Calculated properties

crystal, symmetry, system, functional, surface formation energy [J m-2]
ReGaSi, P4/nmm, (1 0 3) face, r2SCAN, 2.1
wurtzite cadmium telluride, -, (213̄0) face, r2SCAN, 0.2